{"formula": "epsilon-FeSi-type nickel monosilicide", "case": "uniaxial [110] strain of +3%, laterally clamped", "xc": "DFT (PBE)", "DOS near E_F (about ±0.2 eV) [states/eV per atom]": 0.363, "energy relative to the unstrained structure [meV/atom]": 7.655, "uniaxial stress σ (positive in tension) [GPa]": 6.698}
{"formula": "As2CO5", "sg": "Imm2", "case": "using the Sb2CO5 cell parameters", "xc": "PBE+D3(BJ)", "remark": "doubtful", "DOS near E_F (about ±0.2 eV) [states/eV per atom]": 0.099}